crystal & symmetry & system & theory & remark & result \\
\hline
α-cristobalite SiO2(101) with 4.9 NH2 per nm² & - & reaction N-H* + ZrCl4 → N-ZrCl3* + HCl (first ligand exchange), 1.63 nm² cell & transition-state theory on HSE06-D3(BJ)//r²SCAN+rVV10 & r2SCAN+rVV10 missed its lab check on barriers; the products lie above the transition state; the surface is metastable, as it has a lower form & base-10 logarithm of the forward reaction rate constant (s⁻¹) from the adsorbed complex at 100 °C -1.5; base-10 logarithm of the forward reaction rate constant (s⁻¹) from the adsorbed complex at 200 °C 1.4; base-10 logarithm of the forward reaction rate constant (s⁻¹) from the adsorbed complex at 300 °C 3.2; base-10 logarithm of the forward reaction rate constant (s⁻¹) from the adsorbed complex at 400 °C 4.5 \\
InGaZnO$_{4}$ & P2/m & vacant O site, with its cations ordered, on the O site with 1 Ga + 3 In neighbours at a mean 2.15 Å, net spin 0 μB at charge +2 and 1 μB at charge +1, in a metastable form at charge +1 & hybrid DFT (HSE06) & one charge is never the lowest (negative U) & (2+/+) charge transition level above the VBM 2.83 eV; (2+/+) charge transition level below the CBM 0.19 eV \\